Calculated properties

Formula & System & Functional & Shortest I–Ru separation, defect charge +3 [Å] & Displacement of I from the lattice site in charge state +3 [Å] & Shortest I–Ru separation, defect charge +2 [Å] & Displacement of I from the lattice site in charge state +2 [Å] & Shortest I–Ru separation, defect charge +1 [Å] & Displacement of I from the lattice site in charge state +1 [Å] \\
\hline
B20 ruthenium monosilicide & Si-site I & DD-RSH-CAM & 2.46 & 0.04 & 2.48 & 0.01 & 2.49 & 0.03 \\